crystal, symmetry, theory, remark, excess enthalpy over a mechanical mixture of Amm2 Ta3CN2 and Amm2 Nb3CN2 [meV per atom]
NbTa2CN2, Amm2, DFT-r2SCAN, doubtful: it includes the strain energy of another functional's geometry, -20.95
ordered Ta0.5Nb2.5CN2, Cm, DFT-PBEsol, doubtful: it includes the strain energy of another functional's geometry, -4.364